Computed values

[r2SCAN meta-GGA] AsCo6Ge2Mn3 (space group I4/mmm, #139): magnetic moment = 1.33 μ_B/atom
[DFT (PBE)] CuS7Se2 (space group C2, #5), treated as non-magnetic: enthalpy of formation = 0.03 eV atom⁻¹
[DFT (PBE)] NbPZr (space group Pnma, #62): ρ = 6.95 g cm⁻³, energy relative to the most stable decomposition products = -103 meV/atom, E_coh per atom = 6.67 eV atom⁻¹, DOS(EF) = 0.50 per eV per atom
[r2SCAN meta-GGA] Cr2IrN (space group P63/mmc, #194): volume = 11.2 Å^3/atom
[optB86b-vdW] PBr5 (space group P63/mmc): magnetic moment = 0.00 μ_B/atom
[HSEsol] InKMgSb2 (space group I-4m2, #119): volume = 31.7 Å^3/atom
[r2SCAN meta-GGA] LaVO4 (space group Cmcm): ρ = 4.67 g cm⁻³, energy relative to the most stable decomposition products = 35 meV/atom, E_coh per atom = 6.58 eV atom⁻¹
[r2SCAN meta-GGA] TbTe4Tl (space group P4/nbm, #125) (remark: 4f moments left out): magnetic moment = 0.00 μ_B/atom